Calculated properties

r²SCAN+rVV10 run on a shorted capacitor of tetragonal (P4mm) PbTiO3 (001) between Ni-ended NiAl(001) electrodes, 17 cation planes thick, ending in PbO, CsCl-type NiAl strained to fit the film, abrupt single-domain model (remark: not checked against measurements) finished: out-of-plane polarisation P_⊥ (film-centre structure, zero field) = 84.0 μC/cm², electric displacement field (D) at the film midplane = 82.7 μC/cm², out-of-plane strain at the film center relative to bulk with the same in-plane lattice parameters = -1.0 %, avg. out-of-plane polar cation–anion offset (bulk) = 0.41 Å